Calculated properties

HSE06+D3(BJ) predicts that a neutral Te-on-In antisite defect (site 2 of 7) in trigonal In<sub>7</sub>GaTe<sub>3</sub>Se<sub>5</sub> in #156 (vs. pure elements, 48 atoms/cell) (remark: doubtful: it includes the strain energy of another functional's geometry) has a formation energy of 2.12 eV.

r2SCAN-L predicts that a neutral Sn vacancy in CaLa2SnN in P4/mmm (30-atom cell, from the pure elements) (remark: doubtful: it includes the strain energy of another functional's geometry) has a formation energy of 4.11 eV.

PBEsol predicts that a neutral Pd vacancy (next to 4 Au, 5 Pd and 3 Zr) in monoclinic ZrPd<sub>6</sub>Au<sub>2</sub> in #12 (vs. pure elements, 36 atoms/cell) has a formation energy of 1.71 eV.

LDA predicts that a neutral Zr-on-Pt antisite (next to 6 Al and 3 Zr) in ZrPtAl in P-62c (36-atom cell, from the pure elements) (remark: doubtful: it includes the strain energy of another functional's geometry) has a formation energy of 3.63 eV.

PBEsol gives a neutral Sc-on-Ni antisite defect (4-fold site) in hexagonal ScNi<sub>6</sub>P<sub>4</sub> in #187 (vs. pure elements, 33 atoms/cell) a formation energy of 1.04 eV.

PBEsol predicts that a neutral Au vacancy (site 4 of 5) in Au12AgZn3 in P4/mmm (32-atom cell, from the pure elements) has a formation energy of 0.65 eV.

MACE-MPA-0 (machine-learned potential) predicts that a neutral Pu vacancy in orthorhombic PuWC<sub>2</sub> in #62 (vs. pure elements, 32 atoms/cell) has a formation energy of 4.93 eV.

PBEsol predicts that a neutral Zr-on-Mo antisite defect (site 3 of 3) in trigonal Zr<sub>2</sub>TiMo<sub>3</sub>N<sub>6</sub> in #149 (vs. pure elements, 36 atoms/cell) has a formation energy of -0.94 eV.

HSE06 predicts that a neutral Ba vacancy in BaPd3Ga4 in P4/mmm (32-atom cell, from the pure elements) (remark: doubtful: it includes the strain energy of another functional's geometry) has a formation energy of 3.57 eV.

PET-OMAD-S+D3(BJ) (machine-learned potential) gives a neutral Sr self-interstitial in monoclinic SrSe<sub>2</sub> in #15 (24-site supercell, μ_Se at the Se-rich limit) a formation energy of 2.87 eV.

PET-OMat-S (machine-learned potential) predicts that a neutral Ca self-interstitial in rhombohedral Ca<sub>4</sub>Sn<sub>3</sub>GeN<sub>8</sub> in #166 (vs. pure elements, 32 atoms/cell) has a formation energy of 5.02 eV.

r2SCAN+SOC gives a neutral Te self-interstitial in orthorhombic Sc<sub>7</sub>As<sub>2</sub>Te<sub>2</sub> in #44 (vs. pure elements, 33 atoms/cell) (remark: doubtful: it includes the strain energy of another functional's geometry) a formation energy of -0.09 eV.

PBEsol predicts that a neutral Ge vacancy (site 12 of 14) in monoclinic Ge<sub>7</sub>Si in #6 (64-site supercell, μ_Ge at the Ge-rich limit) (remark: doubtful) has a formation energy of 1.87 eV.

r2SCAN predicts that a neutral B interstitial in USiSe in I4/mmm (30-atom cell, from the pure elements) (remark: doubtful) has a formation energy of 0.32 eV.

PET-OMAD-S (machine-learned potential) predicts that a neutral Te vacancy in AgBiTe2 in R-3m (28-atom cell, from the pure elements) has a formation energy of 1.51 eV.

vdW-DF-cx gives a neutral Ca vacancy in trigonal CaLaAl<sub>2</sub>Si<sub>2</sub> in #164 (vs. pure elements, 24 atoms/cell) (remark: doubtful: it includes the strain energy of another functional's geometry) a formation energy of 3.23 eV.